Computed values

With PBEsol (partly with r2SCAN force constants) + T-matrix and Boltzmann transport, we obtain for a F interstitial (Fᵢ) in cubic InP (#216) (charge state -1, free-carrier scattering neglected, defect concentration 1 × 10²⁰ cm⁻³) (remark: the same calculation in r2SCAN missed its lab check on dopants that give free carriers; the defect's scattering is probably a little low) a relative reduction in κph (300 K) of 42 % and an additional thermal resistivity at room temperature of 14 m K/kW. With r2SCAN + T-matrix and Boltzmann transport, we obtain for the indium monovacancy (V_In) in ZB InAs (charge state -3, free-carrier scattering neglected, defect concentration 1 × 10²⁰ cm⁻³) (remark: this method missed its lab check on dopants that give free carriers; the defect's scattering is probably a little low; the host's gap nearly or wholly closes in this functional; a lower structure may have been missed; this charge state may not be the stable one) a relative reduction in κph (300 K) of 63 % and an additional thermal resistivity at room temperature of 71 m K/kW. With r2SCAN + T-matrix and Boltzmann transport, we obtain for La on Al's site in zinc-blende AlAs (F-43m) (neutral, 1e20 defects/cm³) (remark: this method missed its lab check) a relative reduction in κph (300 K) of 74 % and an additional thermal resistivity at room temperature of 29 m K/kW. With PBEsol (partly with r2SCAN force constants) + T-matrix and Boltzmann transport, we obtain for a substitutional Sn impurity at the C site (Sn(C)) in 3C-SiC (neutral, defect concentration 1 × 10²⁰ cm⁻³) (remark: the same calculation in r2SCAN missed its lab check; may not be converged in the phonon mesh) a relative reduction in κph (300 K) of 66 % and an additional thermal resistivity at room temperature of 4.0 m K/kW. Calculations on a substitutional F impurity at the As site (F(As)) in cubic BAs (charge state +1, 1 unpaired electron, off-center F, free-carrier scattering neglected, defect concentration 1×10²⁰ cm⁻³) with r2SCAN + T-matrix and Boltzmann transport (remark: this method missed its lab check on dopants that give free carriers; leaves out scattering by the defect's spin or reorientation) yield a relative reduction in κph (300 K) of 94 % and an additional thermal resistivity at room temperature of 10 m K/kW. Calculations on a substitutional O dopant (O(Si)) in diamond cubic Si (charge state 0, off-center O resembling a vacancy-interstitial pair, defect density 1e20 cm⁻³) with r2SCAN + T-matrix and Boltzmann transport (remark: this method missed its lab check) yield a relative reduction in κph (300 K) of 69 % and an additional thermal resistivity at room temperature of 13 m K/kW. With HSE06 (partly with r2SCAN force constants) + T-matrix and Boltzmann transport, we obtain for Ge on Ga's site in wurtzite GaN (P63mc) (charge +1, no free-carrier scattering, 1e20 defects/cm³, averaged over directions) (remark: the same calculation in r2SCAN missed its lab check on dopants that give free carriers; the defect's scattering is probably a little low) a relative reduction in κph (300 K) of 11 % and an additional thermal resistivity at room temperature of 0.52 m K/kW. With HSE06 (partly with r2SCAN force constants) + T-matrix and Boltzmann transport, we obtain for a substitutional Nb impurity at the Mg site (Nb(Mg)) in rock salt MgO (charge state +3, free-carrier scattering neglected, defect concentration 1 × 10²⁰ cm⁻³) (remark: the same calculation in r2SCAN missed its lab check on dopants that give free carriers; the defect's scattering is probably a little low) a relative reduction in κph (300 K) of 31 % and an additional thermal resistivity at room temperature of 8.3 m K/kW. Calculations on a B interstitial (Bᵢ) in C (#227) (charge state -1, free-carrier scattering neglected, defect concentration 1 × 10²⁰ cm⁻³) with HSE06 (partly with r2SCAN force constants) + T-matrix and Boltzmann transport (remark: the same calculation in r2SCAN missed its lab check on dopants that give free carriers; from a small supercell, whose images affect the defect strongly) yield a relative reduction in κph (300 K) of 65 % and an additional thermal resistivity at room temperature of 0.72 m K/kW. Calculations on a substitutional P impurity at the Al site (P(Al)) in wurtzite AlN (defect charge +2, conc. 1E20 cm-3, w/o free-carrier scattering, directional avg.) with PBEsol (partly with r2SCAN force constants) + T-matrix and Boltzmann transport (remark: the same calculation in r2SCAN missed its lab check on dopants that give free carriers; the defect's scattering is probably a little low) yield a relative reduction in κph (300 K) of 25 % and an additional thermal resistivity at room temperature of 1.1 m K/kW. With PBEsol (partly with r2SCAN force constants) + T-matrix and Boltzmann transport, we obtain for Si on Ge's site in diamond-cubic Ge (Fd-3m) (neutral, 1e20 defects/cm³) (remark: the same calculation in r2SCAN missed its lab check; the host's gap nearly or wholly closes in this functional) a relative reduction in κph (300 K) of 9.7 % and an additional thermal resistivity at room temperature of 2.2 m K/kW. Calculations on Zr on Ga's site in ZnInGaO4 (R3m) (ordered model, charge +1, no free-carrier scattering, 1e20 defects/cm³, averaged over directions) with PBEsol (partly with r2SCAN force constants) + T-matrix and Boltzmann transport (remark: the same calculation in r2SCAN missed its lab check on dopants that give free carriers; the defect's scattering is probably a little low; the real, disordered material conducts heat much less well; probably a little high, from the phonon mesh) yield a relative reduction in κph (300 K) of 5.1 % and an additional thermal resistivity at room temperature of 2.3 m K/kW. Calculations on a substitutional In impurity at the Sn site (In(Sn)) in tetragonal rutile SnO₂ (defect charge -1, conc. 1E20 cm-3, w/o free-carrier scattering, directional avg.) with HSE06 (partly with r2SCAN force constants) + T-matrix and Boltzmann transport (remark: the same calculation in r2SCAN missed its lab check on dopants that give free carriers; the defect's scattering is probably a little low) yield a relative reduction in κph (300 K) of 6.0 % and an additional thermal resistivity at room temperature of 1.3 m K/kW. With PBEsol (partly with r2SCAN force constants) + T-matrix and Boltzmann transport, we obtain for the oxygen monovacancy (V_O) in bixbyite In₂O₃ (charge state +2, free-carrier scattering neglected, defect concentration 1 × 10²⁰ cm⁻³) (remark: the same calculation in r2SCAN missed its lab check on dopants that give free carriers; the defect's scattering is probably a little low; the change in the bonds probably reaches beyond the atoms calculated; a lower structure may have been missed; this charge state may not be the stable one) a relative reduction in κph (300 K) of 13 % and an additional thermal resistivity at room temperature of 12 m K/kW. With PBEsol (partly with r2SCAN force constants) + T-matrix and Boltzmann transport, we obtain for Er on Zn's site in wurtzite ZnO (P63mc) (charge +1, no free-carrier scattering, 1e20 defects/cm³, averaged over directions) (remark: the same calculation in r2SCAN missed its lab check on dopants that give free carriers; the defect's scattering is probably a little low) a relative reduction in κph (300 K) of 44 % and an additional thermal resistivity at room temperature of 17 m K/kW. With PBEsol (partly with r2SCAN force constants) + T-matrix and Boltzmann transport, we obtain for P on Ga's site in zinc-blende GaAs (F-43m) (charge +1, 1 unpaired electron, no free-carrier scattering, 1e20 defects/cm³) (remark: the same calculation in r2SCAN missed its lab check on dopants that give free carriers; the defect's scattering is probably a little low; leaves out scattering by the defect's spin or reorientation; from a small supercell, whose images affect the defect strongly) a relative reduction in κph (300 K) of 48 % and an additional thermal resistivity at room temperature of 25 m K/kW. With PBEsol (partly with r2SCAN force constants) + T-matrix and Boltzmann transport, we obtain for Sb on Al's site in zinc-blende AlP (F-43m) (charge +2, no free-carrier scattering, 1e20 defects/cm³) (remark: the same calculation in r2SCAN missed its lab check on dopants that give free carriers; the defect's scattering is probably a little low) a relative reduction in κph (300 K) of 56 % and an additional thermal resistivity at room temperature of 16 m K/kW. Calculations on a substitutional H impurity at the N site (H(N)) in c-BN (defect charge -2, off-center H resembling an interstitial next to a vacancy, scattering by free carriers excluded, 1e20 defects per cm³) with PBEsol (partly with r2SCAN force constants) + T-matrix and Boltzmann transport (remark: the same calculation in r2SCAN missed its lab check on dopants that give free carriers; the defect's scattering is probably a little low; from a small supercell, whose images affect the defect strongly; rough, as a distortion around the defect is nearly unstable) yield a relative reduction in κph (300 K) of 60 % and an additional thermal resistivity at room temperature of 1.7 m K/kW. Calculations on a substitutional Ca impurity at the Si site (Ca(Si)) in beta-Si₃N₄ (defect charge -2, conc. 1E20 cm-3, w/o free-carrier scattering, directional avg.) with r2SCAN + T-matrix and Boltzmann transport (remark: this method missed its lab check on dopants that give free carriers; the defect's scattering is probably a little low; this method makes the pure crystal's conductivity far too high; a defect's relative effect may be much too large) yield a relative reduction in κph (300 K) of 73 %. Calculations on Pt on Si's site in zinc-blende GeSi (F-43m) (ordered model, neutral, 1e20 defects/cm³) with r2SCAN + T-matrix and Boltzmann transport (remark: this method missed its lab check; may not be converged in the phonon mesh; rough, as its electronic state depends on the k-points; the real, disordered material conducts heat much less well; rough, as an atom is too loosely held to be harmonic) yield a relative reduction in κph (300 K) of 87 % and an additional thermal resistivity at room temperature of 51 m K/kW. With HSE06 (partly with r2SCAN force constants) + T-matrix and Boltzmann transport, we obtain for a substitutional In impurity at the Ga site (In(Ga)) in zinc blende GaP (neutral, defect concentration 1 × 10²⁰ cm⁻³) (remark: the same calculation in r2SCAN missed its lab check) a relative reduction in κph (300 K) of 52 % and an additional thermal resistivity at room temperature of 9.5 m K/kW. Calculations on a substitutional B impurity at the Ga site (B(Ga)) in alpha-Ga₂O₃ (#167) (neutral, B relaxed off-center, defect concentration 1 × 10²⁰ cm⁻³, directionally averaged) with HSE06 (partly with r2SCAN force constants) + T-matrix and Boltzmann transport (remark: the same calculation in r2SCAN missed its lab check; the change in the bonds probably reaches beyond the atoms calculated) yield a relative reduction in κph (300 K) of 16 % and an additional thermal resistivity at room temperature of 13 m K/kW. With r2SCAN + T-matrix and Boltzmann transport, we obtain for a Na interstitial (Naᵢ) in cubic BP (charge state +1, free-carrier scattering neglected, defect concentration 1 × 10²⁰ cm⁻³) (remark: this method missed its lab check on dopants that give free carriers) a relative reduction in κph (300 K) of 49 % and an additional thermal resistivity at room temperature of 2.0 m K/kW.